Calculated properties

Formula	Space group	Functional	Remark	Net moment [μB per atom]
ReCr2O5	C2/c, monoclinic	r2SCANh	-	0.00
FeNaBr4	P212121, orthorhombic	r2SCAN+U+rVV10	-	0.00
Cu2RhTi2Ge2Si2	Cmce, orthorhombic	r2SCAN	-	0.00
Ti2MnTe4	P-3m1, trigonal	r2SCAN+rVV10	the magnetic order is undecided	0.43
layered perovskite Sr2MoO4	I4/mmm	r2SCAN	-	0.00
Zn2Nb2Se5	P3	r2SCAN+rVV10	the magnetic order is undecided	0.09
Zr3N4	Cmcm	r2SCAN	-	0.00
Zr2Ba5P3	P2/m, monoclinic	r2SCAN	the magnetic order is undecided	0.09